Computed values

r²SCAN+rVV10 gives a neutral Cd vacancy in CdGaSbS [Pca21] (Cd-rich) a ΔE_f of 2.40 eV.